Computed values

1. CsKH2S2 in Pm, +2% biaxial strain in the (100) plane: r2SCAN (remark: doubtful: two programs disagree under PBEsol) a-axis lattice constant 4.429 Å
2. ordered HgSe0.125Te0.875 in P-42m: PBEsol a-axis lattice constant 6.465 Å, c-axis length 12.92 Å, density 7.923 g cm⁻³, mean NN distance 2.774 Å